First-principles data

With rev-vdW-DF2//r2SCAN+rVV10, we obtain for the reaction O-H* + butanal → O-(butanal·H)* on SiOCH, modeled as methylated amorphous SiO2 with 2.8 Si-CH3 and 1.4 OH per nm² (1.45 nm² supercell) (remark: r2SCAN+rVV10 missed its lab check on barriers; one patch of a glass that a learned potential made; the slab may have a lower form) an activation energy from the adsorbed state of 1.59 eV and an apparent activation energy relative to the separated reactants of 0.79 eV.